DFT results

HSE06 on r²SCAN geometries predicts that an In atom (bonded to 5 O; 3.60 Å from the defect) at an O vacancy holding two H (charge 0; as two H on metals; the missing O was bonded to 2 In, 1 Ga and 1 Zn; nearest metals Ga at 2.1 Å, In at 2.2 Å, Zn at 2.3 Å, In at 2.5 Å and Zn at 3.2 Å) in amorphous InGaZnO4 (a-InGaZnO4) (remark: such values missed their lab check, which had only other elements; a learned potential made the glass) has a ¹¹⁵In C_Q of 146 MHz.